Calculated properties

| Compound | Symmetry | Method | Energy of formation [eV/atom] |
|---|---|---|---|
| monoclinic CrSi2O5 | #12 | r2SCAN+U+rVV10 | -2.73 |
| Fe8AlGe2Si8 | P4/mmm | r²SCAN | -0.19 |